Zr8C4O (space group P-4m2), C_i by DFT (r2SCAN) => Eb of one added C atom 2.51 eV, ΔV on adding one C atom 1.2 Å^3, total magnetic moment of the cell with one extra C atom relative to the pristine cell 0.00 μB
CoLaGe2 (space group Cmcm) by DFT (r2SCAN) => heat of formation -0.66 eV per atom
BeZnGe2N4 (space group Pc) by DD-RSH-CAM => computed DD-RSH-CAM band gap 4.61 eV
RhRe2 (space group Cmcm) by r2SCAN+rVV10 => magnetic moment per atom 0.00 Bohr magnetons per atom
Al2ZnMo (space group I4/mmm) by RPA on RPBE's orbitals, for r2SCAN's lowest face => RPA surface energy 2.04 J m⁻²
TiFeSb (space group F-43m) by DFT (r2SCAN) => magnetic moment per atom 0.33 Bohr magnetons per atom
ordered Mg0.5Zn0.5S (space group P-4m2), Na_i by r2SCAN, against HSE06's band edges => depth of the donor charge transition level from the CBM 0.25 eV, defect acceptor level above the valence band edge 3.56 eV, trap depth of the deepest defect level, relative to the nearest band edge 0.25 eV
Rb3SbS3 (space group P213) by DFT (r2SCAN) => magnetic moment per atom 0.00 Bohr magnetons per atom
Rh3Li(101) (space group Imm2) by DFT (r2SCAN) => surface energy σ 2.07 J m⁻²
CdHg3Mg8S12(001) (space group P1) by DFT (r2SCAN) => surface energy σ 0.48 J m⁻²
ordered Ge0.5Si0.5O2 (space group I-4) by DFT (r2SCAN) => hole polaron level above the VBM 2.36 eV, self-trapping energy of the hole polaron 1.00 eV
inverse trirutile Cr2TeO6(110) by r2SCAN+U => ionization energy 6.92 eV
GaP by hybrid DFT (HSE06) => computed bandgap 2.26 eV; vs experimental value: band gap 2.26 eV (zinc blende, indirect)
GaHf4C2 (space group P63/mmc) by DFT (r2SCAN) => heat of formation -0.79 eV per atom
Magnéli phase V7O13 by r2SCAN+U+rVV10 => site magnetic moment (max.) 1.35 μB, volume magnetization μ0M 0.53 T, energy of the lowest non-ferromagnetic order relative to the ferromagnetic state 8 meV per magnetic atom
Au (space group Fm-3m) by DFT (PBEsol) => D_calc 19.23 g/cm^3, ΔE vs. competing phases 0 meV atom⁻¹, DOS(EF) 0.29 per eV per atom; vs experimental value: density 19.32 g/cm³ (ccp, 293 K)